Compound & Space group & System & Functional & Remark & Result \\
\hline
KTaO2 & P63/mmc & - & GGA-PBEsol & - & enthalpy of formation -2.2 eV per atom \\
LaPt₃Cu₂ & P6/mmm & same cell size and shape as LaNi₃Cu₂ & LDA & - & calculated energy band gap 0.0 eV \\
tetragonal germanium phosphide & - & - & GGA-PBEsol & - & ρph(300 K) in the ab plane 3.922 μΩ-cm; phonon-induced electrical resistivity in the c direction at 300 K 28.74 μΩ-cm; EPC constant λ 0.333; electronic mean free path at T = 300 K 20.42 nm \\
K₃Lu₃Se₂S₄ & C2/m & - & PBEsol+D3(BJ) & doubtful: it includes the strain energy of another functional's geometry & ΔH_mix relative to KLuSe₂ (P3̄m1) and KLuS₂ (P3̄m1) 4.474 meV/atom \\